Calculated properties

Au2AgNa3C6 (C2/m)
functional: DSH+SOC
theoretical band gap: 2.6 eV

GeNi3Si2 (P4mm), on the lattice of PtNi3Si2
functional: MS2
theoretical band gap: 0.0 eV

Al2Co5 (R-3m)
functional: HSE06
theoretical band gap: 0.0 eV

CdAlSbSe (R3m), -3% biaxial strain in the (0001) plane
functional: optB88-vdW
theoretical band gap: 0.3 eV

SnCdSe (P3m1)
functional: HISS
theoretical band gap: 0.0 eV

GaAg2CaGe (I4mm)
functional: r²SCAN+SOC
theoretical band gap: 0.0 eV

Si5C (P-6m2), -1% uniaxial strain along [1-100]
functional: AM05
theoretical band gap: 0.0 eV

Cd2SrCs2S4 (C2/m), on the lattice of Cs2SrZn2S4
functional: HSE06
theoretical band gap: 3.1 eV